Simulation summary

formula & space group & method & energy of formation [eV/atom] \\
\hline
ZnCo3Ge2 & P6/mmm & DFT (PBEsol) & -0.18 \\